DFT (r2SCAN) predicts that YbAuGaAl2 [I4mm, tetragonal] has a states at the Fermi level per eV per atom of its element (Yb 5d) of 0.31, a states at the Fermi level per eV per atom of its element (Yb 4f) of 1.24, a states at the Fermi level per eV per atom of its element (Au 5d) of 0.066, a states at the Fermi level per eV per atom of its element (Ga 4s) of 0.016, a states at the Fermi level per eV per atom of its element (Ga 4p) of 0.29 and a states at the Fermi level per eV per atom of its element (Al 3p) of 0.21.

DFT (r2SCAN) predicts that PtAu5 [Cmmm, orthorhombic] has a states at the Fermi level per eV per atom of its element (Pt 5d) of 0.58 and a states at the Fermi level per eV per atom of its element (Au 5d) of 0.11.

DFT (r2SCAN) predicts that NbVNi2 [P4/mmm, tetragonal] has a states at the Fermi level per eV per atom of its element (Nb 4d) of 0.79, a states at the Fermi level per eV per atom of its element (V 3d) of 1.30 and a states at the Fermi level per eV per atom of its element (Ni 3d) of 0.68.

DFT (r2SCAN) gives Ca2Mg3Pd2 [C2/m, monoclinic] a states at the Fermi level per eV per atom of its element (Ca 3d) of 0.53 and a states at the Fermi level per eV per atom of its element (Pd 4d) of 0.11.

DFT (r2SCAN) predicts that Y3PdCu2Al3 [P-62m] has a states at the Fermi level per eV per atom of its element (Y 4d) of 1.08, a states at the Fermi level per eV per atom of its element (Pd 4d) of 0.18, a states at the Fermi level per eV per atom of its element (Cu 3d) of 0.12 and a states at the Fermi level per eV per atom of its element (Al 3p) of 0.72.

DFT (r2SCAN) gives Ta2V4Co3C3 [C2/c] a states at the Fermi level per eV per atom of its element (Ta 5d) of 0.60, a states at the Fermi level per eV per atom of its element (V 3d) of 0.72, a states at the Fermi level per eV per atom of its element (Co 3d) of 0.53 and a states at the Fermi level per eV per atom of its element (C 2p) of 0.071.

DFT (r2SCAN) predicts that ScMgCuGa [F-43m, cubic] has a states at the Fermi level per eV per atom of its element (Sc 3d) of 0.61, a states at the Fermi level per eV per atom of its element (Cu 3d) of 0.069, a states at the Fermi level per eV per atom of its element (Ga 4s) of 0.014 and a states at the Fermi level per eV per atom of its element (Ga 4p) of 0.29.

DFT (r2SCAN) gives Mg4In3Bi [Pmma] a states at the Fermi level per eV per atom of its element (In 5s) of 0.12, a states at the Fermi level per eV per atom of its element (In 5p) of 0.47, a states at the Fermi level per eV per atom of its element (Bi 6s) of 0.039 and a states at the Fermi level per eV per atom of its element (Bi 6p) of 0.40.

DFT (r2SCAN) gives Ca4Pu3RuN8 [R-3m, rhombohedral] a states at the Fermi level per eV per atom of its element (Ca 3d) of 0.029, a states at the Fermi level per eV per atom of its element (Pu 6d) of 0.026, a states at the Fermi level per eV per atom of its element (Pu 5f) of 0.86, a states at the Fermi level per eV per atom of its element (Ru 4d) of 0.34 and a states at the Fermi level per eV per atom of its element (N 2p) of 0.076.

DFT (r2SCAN) predicts that CaCu2Si [P63/mmc, hexagonal] has a states at the Fermi level per eV per atom of its element (Ca 3d) of 0.36, a states at the Fermi level per eV per atom of its element (Cu 3d) of 0.081 and a states at the Fermi level per eV per atom of its element (Si 3p) of 0.32.

DFT (r2SCAN) predicts that ScHf3As4 [I4/mmm, tetragonal] has a states at the Fermi level per eV per atom of its element (Sc 3d) of 0.48, a states at the Fermi level per eV per atom of its element (Hf 5d) of 0.62, a states at the Fermi level per eV per atom of its element (As 4s) of 0.007 and a states at the Fermi level per eV per atom of its element (As 4p) of 0.093.

DFT (r2SCAN) predicts that MgZrAu2Zn2 [P-3m1, trigonal] has a states at the Fermi level per eV per atom of its element (Zr 4d) of 1.69, a states at the Fermi level per eV per atom of its element (Au 5d) of 0.11 and a states at the Fermi level per eV per atom of its element (Zn 3d) of 0.010.

r²SCAN+rVV10 predicts that AgPtCl6 [C2/c, monoclinic] has a states at the Fermi level per eV per atom of its element (Ag 4d) of 0.54, a states at the Fermi level per eV per atom of its element (Pt 5d) of 0.064 and a states at the Fermi level per eV per atom of its element (Cl 3p) of 0.18.

DFT (r2SCAN) gives Ba2Ir12Si7 [P-6, hexagonal] a states at the Fermi level per eV per atom of its element (Ba 5d) of 0.28, a states at the Fermi level per eV per atom of its element (Ir 5d) of 0.49 and a states at the Fermi level per eV per atom of its element (Si 3p) of 0.21.

DFT (r2SCAN) gives CaLa3Co [C2/m, monoclinic] a states at the Fermi level per eV per atom of its element (Ca 3d) of 0.49, a states at the Fermi level per eV per atom of its element (La 5d) of 1.12, a states at the Fermi level per eV per atom of its element (La 4f) of 0.085 and a states at the Fermi level per eV per atom of its element (Co 3d) of 0.28.

DFT (r2SCAN) gives Ti8SnBi2 [C2/m, monoclinic] a states at the Fermi level per eV per atom of its element (Ti 3d) of 0.68, a states at the Fermi level per eV per atom of its element (Sn 5s) of 0.006, a states at the Fermi level per eV per atom of its element (Sn 5p) of 0.066, a states at the Fermi level per eV per atom of its element (Bi 6s) of 0.008 and a states at the Fermi level per eV per atom of its element (Bi 6p) of 0.085.